{"compound": "monoclinic intermetallic MnFe₃Ni₂", "space_group": "C2/m", "system": "(001) face, film 15.6 angstroms in thickness", "method": "GGA-PBEsol", "remark": "doubtful", "surface energy [J/m²]": 3.00}
{"compound": "orthorhombic intermetallic TaCo₅", "space_group": "Cmmm", "system": "(100) face, film 3.6 angstroms in thickness", "method": "r²SCAN+rVV10", "surface energy [J/m²]": 2.87}
{"compound": "tetragonal intermetallic CaAu₂In₂", "space_group": "I4/mmm", "system": "(100) face, film 4.3 angstroms in thickness", "method": "HSE", "remark": "doubtful: it includes the strain energy of another functional's geometry", "surface energy [J/m²]": 0.73}
{"compound": "In2SnTeO8", "space_group": "Cmmm", "system": "(010) surface, 10.5 Å film", "method": "MACE-MPA-0 (machine-learned potential)", "surface energy [J/m²]": 0.48}
{"compound": "monoclinic indium tantalum oxide InTaO₃", "space_group": "C2/m", "system": "(110) face, film 12.5 angstroms in thickness", "method": "r²SCAN", "surface energy [J/m²]": 0.57}
{"compound": "MgHf4N5", "space_group": "I4/m", "system": "(100) surface, 10.6 Å film", "method": "r²SCAN", "surface energy [J/m²]": 2.30}
{"compound": "NaOsO3", "space_group": "Pnma", "system": "(001) surface, 10.6 Å film", "method": "r²SCAN", "surface energy [J/m²]": 1.31}
{"compound": "MgCdZnS3", "space_group": "P63mc", "system": "(10-10) surface, 6.9 Å film", "method": "LDA", "remark": "doubtful: it includes the strain energy of another functional's geometry", "surface energy [J/m²]": 0.92}
{"compound": "hexagonal zirconium niobium aluminum carbide ZrNbAlC", "space_group": "P-6m2", "system": "(11-20) face, film 7.9 angstroms in thickness", "method": "HSE", "remark": "doubtful: it includes the strain energy of another functional's geometry", "surface energy [J/m²]": 2.41}
{"compound": "tetragonal intermetallic CaCu₄Zn₄", "space_group": "I4/m", "system": "(101) face, film 3.8 angstroms in thickness", "method": "GGA-PBEsol", "surface energy [J/m²]": 1.19}
{"compound": "tetragonal strontium calcium antimonide SrCaSb", "space_group": "I4/mmm", "system": "(100) face, film 12.1 angstroms in thickness", "method": "r²SCAN+D3(BJ)+SOC", "remark": "doubtful: it includes the strain energy of another functional's geometry", "surface energy [J/m²]": 0.85}
{"compound": "rhombohedral sodium gadolinium selenide NaGdSe₂", "space_group": "R-3m", "system": "(11-20) face, film 6.2 angstroms in thickness", "method": "GGA-PBEsol", "surface energy [J/m²]": 0.84}
{"compound": "orthorhombic lead oxide PbO₂", "space_group": "Pnnm", "system": "(010) face, film 12.5 angstroms in thickness", "method": "LDA", "surface energy [J/m²]": 1.12}
{"compound": "cubic uranium antimonide USb", "space_group": "Pm-3m", "system": "(110) face, film 10.4 angstroms in thickness", "method": "MACE-MPA-0 (machine-learned potential)", "surface energy [J/m²]": 0.73}
{"compound": "trigonal Au2 Ca2 P1 Sb1", "space_group": "P3m1", "system": "(11-20) face, film 8.9 angstroms in thickness", "method": "rev-vdW-DF2", "remark": "doubtful: it includes the strain energy of another functional's geometry", "surface energy [J/m²]": 0.74}
{"compound": "ilmenite-type ZnSnO₃", "space_group": "R-3", "system": "(10-11) face, film 4.4 angstroms in thickness", "method": "HSE", "surface energy [J/m²]": 1.60}
{"compound": "LiMnF4", "space_group": "P21/c", "system": "(010) surface, 4.6 Å film", "method": "HSE", "surface energy [J/m²]": 0.31}
{"compound": "Ca2Cu2PAs", "space_group": "P-6m2", "system": "(11-20) surface, 8.1 Å film", "method": "r²SCAN", "surface energy [J/m²]": 1.12}
{"compound": "orthorhombic intermetallic NbRu₃Ni₂Al₄", "space_group": "Amm2", "system": "(010) face, film 8.4 angstroms in thickness", "method": "SevenNet-0 (machine-learned potential)", "surface energy [J/m²]": 1.67}
{"compound": "Ga5Ge", "space_group": "Cmmm", "system": "(010) surface, 6.0 Å film", "method": "HISS", "remark": "doubtful: it includes the strain energy of another functional's geometry", "surface energy [J/m²]": 0.60}
{"compound": "rhombohedral titanium niobium carbide TiNb₃C₃", "space_group": "R3m", "system": "(11-20) face, film 6.2 angstroms in thickness", "method": "MACE-MPA-0 (machine-learned potential)", "surface energy [J/m²]": 2.70}
{"compound": "tetragonal intermetallic TiRu₅Al₄", "space_group": "P4/mmm", "system": "(110) face, film 8.5 angstroms in thickness", "method": "HSE", "remark": "doubtful: it includes the strain energy of another functional's geometry", "surface energy [J/m²]": 2.58}
{"compound": "orthorhombic intermetallic TaW₃Mo₄", "space_group": "Immm", "system": "(010) face, film 4.5 angstroms in thickness", "method": "GGA-PBEsol", "surface energy [J/m²]": 3.16}
{"compound": "Pd7Cu5", "space_group": "C2/m", "system": "(100) surface, 7.2 Å film", "method": "vdW-DF-cx", "remark": "doubtful: it includes the strain energy of another functional's geometry", "surface energy [J/m²]": 2.07}